crystal & symmetry & case & method & remark & net magnetic moment [μB/atom] \\
\hline
SrAsFeCrO6 & R3 & - & PBE & - & 0.30 \\
RhPt2Pd2Au3 & P2/m & - & LDA & doubtful & 0.00 \\
MoBaS$_{3}$ & No. 194 & -0.8% biaxial strain in the (11-20) plane & PBEsol & - & 0.25 \\
SnMnN$_{2}$ & No. 156 & +1.5% biaxial strain in the (0001) plane & LDA & - & 0.59 \\